We ran MACE-MPA-0 (machine-learned potential) on Ga2ZnEu (#63) and found that its K0 is 48 GPa.
When AgCsBr2 (#129) is calculated with r²SCAN, the K0 is 18 GPa.
When Cu3FeHf4 (#123) is calculated with PBEsol, the K0 is 148 GPa.
We ran HSE06 on HgPd2MgSr (#119) (constrained to the SrMgPd2Zn lattice) and found that its K0 is 86 GPa.
When BiNaRb2 (#194) is calculated with PET-MAD-S 1.6 (machine-learned potential), the K0 is 11 GPa.
We ran SevenNet-0+D3(BJ) (machine-learned potential) on Ga4TeSe3 (#160) and found that its K0 is 30 GPa.
We ran EAM (force field) on TiMoCo3Pt3 (P-4m2) and found that its K0 is 214 GPa.
We ran EAM (force field) on Co2AgCu2 (I4mm) and found that its K0 is 130 GPa.
We ran SevenNet-0+D3(BJ) (machine-learned potential) on Tl2Cu2SiGeSe8 (#5) and found that its K0 is 35 GPa.
We ran HSE06 on W3In (P4/mmm) and found that its K0 is 203 GPa.
When PbCaTe2 (#123) is calculated with PBEsol, the K0 is 43 GPa.
We ran PBEsol on AgCo2Sb4 (#166) and found that its K0 is 105 GPa.
When AuPd2V (#123) is calculated with SevenNet-0 (machine-learned potential), the K0 is 177 GPa.
We ran MACE-MPA-0 (machine-learned potential) on NiFe3Mn4 (#139) and found that its K0 is 122 GPa.
We ran BEEF-vdW on CdInSbS (R3m) and found that its K0 is 38 GPa.
We ran WC on PtPbO4 (#10) and found that its K0 is 127 GPa.
We ran SevenNet-0 (machine-learned potential) on RbKMg2BiSb (Aem2) and found that its K0 is 17 GPa.
When GaTiBr6 (#148) is calculated with HSE06, the K0 is 21 GPa.
We ran PET-OMat-S (machine-learned potential) on CuCo7Ta3Nb (#156) and found that its K0 is 205 GPa.
We ran PET-OMat-S (machine-learned potential) on AlNiIrCu (#47) and found that its K0 is 194 GPa.
When NbTi2Si2C5 (P3m1) is calculated with PBEsol, the K0 is 189 GPa.
We ran PBEsol on Sc2AsSb (#166) and found that its K0 is 82 GPa.
We ran MACE-MPA-0 (machine-learned potential) on FePd4Mg5 (#123) (remark: doubtful: it relaxed to a cell whose proportions differ from the given one's by over 8%) and found that its K0 is 82 GPa.
We ran PBEsol on In2LaPt (Cmcm) and found that its K0 is 90 GPa.
When Pb4Mg3S3Se4 (#160) is calculated with PET-OMAD-S (machine-learned potential), the K0 is 57 GPa.
We ran MACE-MPA-0 (machine-learned potential) on SnSc4PTe2 (#10) and found that its K0 is 65 GPa.
When GeTl2S4 (C2/m) is calculated with PET-MAD-S 1.6 (machine-learned potential), the K0 is 37 GPa.
We ran PET-OMat-S (machine-learned potential) on CdCuMn2 (#216) and found that its K0 is 85 GPa.
We ran rVV10 on ReMoS2Te2 (#8) and found that its K0 is 48 GPa.
We ran HSE06 on LaLiCdAs2 (P3m1) and found that its K0 is 60 GPa.
When Sc5In3 (Cmmm) is calculated with PBEsol, the K0 is 70 GPa.
When Zr4NbC4 (I4/m) is calculated with HSE12s, the K0 is 208 GPa.